Calculations on fcc Ir(331) surface in Fm-3m with DFT-r2SCAN yield a surface energy of 2.99 J/m2. Calculations on monoclinic Sc2GeTe4(100) surface in C2/m with DFT-r2SCAN (remark: may be polar) yield a surface energy of 0.38 J/m2. With DFT-r2SCAN, we obtain for tetragonal Ti4NbGe3(111) surface in I4/mcm a surface energy of 1.98 J/m2. Calculations on orthorhombic perovskite BaTiO3(011) surface with DFT-r2SCAN (remark: may be polar) yield a surface energy of 1.20 J/m2. Calculations on orthorhombic NaBi3O4Cl2(104) surface in Amm2 with r2SCAN+rVV10 yield a surface energy of 0.69 J/m2. With r2SCAN+rVV10, we obtain for tetragonal Ag2HgGeTe4(101) surface in I-42m (remark: perhaps lowered by a distortion) a surface energy of 0.36 J/m2. With DFT-r2SCAN, we obtain for tetragonal La4Ge2Bi(001) surface in I-42d a surface energy of 0.90 J/m2. Calculations on cubic Os2TaAl(211) surface in Fm-3m with DFT-r2SCAN yield a surface energy of 3.53 J/m2. Calculations on the (100) surface of Na2ZrTeO6 in P21/c with DFT-r2SCAN yield a surface energy of 1.41 J/m2. With DFT-r2SCAN, we obtain for monoclinic ordered In0.75Al0.25N(10-1) surface in Cm a surface energy of 1.55 J/m2. Calculations on orthorhombic BeGeN2(010) surface in Pna2_1 with r2SCAN+U yield a surface energy of 2.13 J/m2. With DFT-r2SCAN, we obtain for the (105) surface of Ti4Al in Imma a surface energy of 1.95 J/m2. Calculations on the (001) surface of Pd5Ge in C2/m with r2SCAN+rVV10 yield a surface energy of 1.85 J/m2. Calculations on the (01-15) surface of PbNiF6 in R-3 with r2SCAN+U yield a surface energy of 0.56 J/m2. With DFT-PBEsol, we obtain for hexagonal Y10In3Bi3(10-10) surface in P-62m a surface energy of 1.11 J/m2. Calculations on monoclinic YTa3N6(10-1) surface in P2_1/m with DFT-r2SCAN (remark: may be polar) yield a surface energy of 1.33 J/m2.